Simulation summary

PBEsol ΔSCF on r2SCAN+rVV10 geometries gives a C atom (bonded to 3 H and C; C-C 1.47 Å) of intact adsorbed acetylacetone (enol) on clean α-Al$_2$O$_3$(0001) slab (surface concentration Γ = 0.73 nm⁻²) (remark: not checked against measurements; at best metastable, as a reacted form is lower) a core-level C 1s binding-energy shift (relative to C bonded to 3 H and C in gaseous Hacac, 1.49 Å from its heavy neighbour) of -0.18 eV. LAK on r2SCAN geometries predicts that an O atom (bonded to 3 In and 1 Ga at 1.98 to 2.58 Å) in amorphous InGaZnO_x (In/Ga/Zn molar ratio 10/1/1) (defect-free, melt-quenched sample 3) (remark: such values missed their lab check; a learned potential made the glass; the sign means little, as η is near 1) has a quadrupole coupling C_Q of ¹⁷O of 2.94 MHz. HSE06 predicts that substitutional Cr on the Mo site in freestanding 2H-MoSe$_2$ monolayer has a most stable charge with Fermi level in mid gap of 0.00 e, a highest stable charge of 0.00 e and a lowest stable charge of -1 e. r2SCAN+rVV10//rev-vdW-DF2 predicts that CH$_3$Cl* -> CH$_3$* + Cl* on IrSi(011) with Si termination, in the b < a < c setting (remark: not checked against measurements) has a reaction energy (each species adsorbed separately) of -2.24 eV. HSE06 gives the N$_{\mathrm{Si}}$ defect in β-trisilicon tetranitride in P6$_3$/m (net spin moment: 1 μB for charge -2, 0 μB for charge -3) (remark: such values missed their lab check) a relaxation energy (charge -2, from the geometry of charge -3) of 1.99 eV, a Huang Rhys factor (charge -2, from the geometry of charge -3) of 35, an effective phonon energy (charge -2, along the -2/-3 configuration coordinate) of 53 meV, a relaxation energy (charge -3, from the geometry of charge -2) of 1.74 eV, a Huang Rhys factor (charge -3, from the geometry of charge -2) of 24 and an effective phonon energy (charge -3, along the -2/-3 configuration coordinate) of 68 meV. ωB97M-V//r2SCAN+rVV10 gives the reaction butanal → butanal* (bound by its C and its O) on amorphous WO$_3$ slab with a surface OH density of 4.1 per nm², modeling the native oxide on tungsten (A = 1.46 nm² per cell) (remark: not checked against measurements; one patch of a glass that a learned potential made) a reaction energy (from the separated reactants to the adsorbed products) of -0.53 eV. TASK on r2SCAN+rVV10 geometries predicts that a Pca2_1 Hf$_{0.5}$Zr$_{0.5}$O$_2$(001) ferroelectric capacitor with Si-terminated CoSi$_2$(001) electrodes under short-circuit boundary conditions (8 cation planes thick, ordered alloy, fluorite-type CoSi2 strained to fit the film, abrupt single-domain model, polarization counted from cubic fluorite, with 1 O removed for each outermost cation at its top interface, polarized toward the top interface) (remark: the same calculation in HSE06 missed its lab check; the electrode is strained by up to 5.1%) has an electron barrier (interface that the polarization points away from) of 1.63 eV, an electron barrier (interface that the polarization points toward) of 0.42 eV, a hole barrier (interface that the polarization points away from) of 3.66 eV and a hole barrier (interface that the polarization points toward) of 4.87 eV. HSE06 on r2SCAN geometries gives crystalline InAs (F-43m) containing 6.25 Ga_In impurities per hundred In sites (1.1×10²¹ cm⁻³) (neutral dopants in a periodic supercell, lattice constants fixed at the undoped r2SCAN+rVV10 values, without SOC) (remark: not checked against measurements) a shift of the valence band edge on doping (aligned at the host's cores) of -0.014 eV, a spectral weight kept by the valence band edge of 99 %, a share of the valence band edge on Ga of 1.1 %, a shift of the conduction band edge on doping (aligned at the host's cores) of -0.060 eV, a spectral weight kept by the conduction band edge of 99 % and a share of the conduction band edge on Ga of 3.7 %. RPBE ΔSCF on r2SCAN+rVV10 geometries gives a surface Ru atom (bonded to 9 Ru, and to Cl and W of the adsorbate; 0.1 Å above the adsorbate-free surface's top heavy atom; one of 2 alike) beside intact adsorbed WCl5 on clean Ru(0001) surface (surface concentration Γ = 0.99 nm⁻²) (remark: its lab check passed, but had no case like this; at best metastable, as a reacted form is lower) a core-level Ru 3d5/2 binding energy (from the Fermi level, calibrated to one measured line) of 279.80 eV and a core-level Ru 3d5/2 binding-energy shift (relative to the substrate's own line) of -0.19 eV. CCSD(T)//ωB97X-D3(BJ) predicts that the dissociative (e,2e) reaction of gas-phase RuFCl2 leading to neutral RuCl2 and the F⁺ ion (remark: not checked against measurements) has a thermochemical threshold energy at 0 K of 20.59 eV. HSE06-D3(BJ)//r2SCAN+rVV10 with a ωB97M-V cluster correction predicts that the etch step (*Ge)SiCl3 → *GeCl + SiCl2(g) (SiCl2 leaving; once the site has reacted with 2 HCl) on Si0.5Ge0.5(100)-(2×1), with one Cl on each dimer atom (at the Si that starts bonded to Cl at 2.03, Cl at 2.03, Cl at 2.04 and Ge at 2.43 Å, whose 2.03 Å bond breaks, whose 2.43 Å bond breaks, 1.22 nm² cell) (remark: r2SCAN+rVV10 missed its lab check on barriers; includes the strain of a crowded layer; may include the relief of strain in an etched pit; one random arrangement of the alloy) has a reverse barrier (from the adsorbed products) of 0.73 eV. HSE06-D3(BJ)//r2SCAN+rVV10 predicts that RuO4 adsorbed on a full inhibitor layer of HCOOH (bound by HCOOH + OH* → CHO2* + H2O; 1.4 per nm²), less one molecule per cell, on SiOCH, modeled as methylated amorphous SiO$_2$ with 2.8 Si-CH$_3$ and 1.4 OH per nm² (A = 1.45 nm² per cell) (remark: not checked against measurements; one patch of a glass that a learned potential made; the slab may have a lower form) has a molecular adsorption energy (negative if bound) of -0.64 eV.